{"compound": "MgZnBeTe3", "space_group": "P61", "system": "(21-30) surface", "method": "r2SCAN+rVV10", "surface energy [J/m²]": 0.4}
{"compound": "Ca2BiTaO6", "space_group": "R3", "system": "(10-14) surface", "method": "r²SCAN", "surface energy [J/m²]": 1.0}
{"compound": "monoclinic Mn3Ni11O16(20-3) surface", "space_group": "C2/m", "method": "r2SCAN+U", "remark": "may be polar", "surface energy [J/m²]": 1.5}
{"compound": "rhombohedral GaCu3Mg2(02-21) surface", "space_group": "R-3m", "method": "r²SCAN", "surface energy [J/m²]": 1.4}
{"compound": "tetragonal ZnHgGe2P4(001) surface", "space_group": "I-42m", "method": "r²SCAN", "surface energy [J/m²]": 0.7}
{"compound": "cubic ZnN2O6(201) surface", "space_group": "Pa-3", "method": "r²SCAN", "surface energy [J/m²]": 0.2}
{"compound": "orthorhombic AlPtY(101) surface", "space_group": "Pnma", "method": "r²SCAN", "surface energy [J/m²]": 1.3}
{"compound": "rhombohedral Cu7Si6O18(10-11) surface", "space_group": "R3", "method": "r²SCAN", "surface energy [J/m²]": 0.7}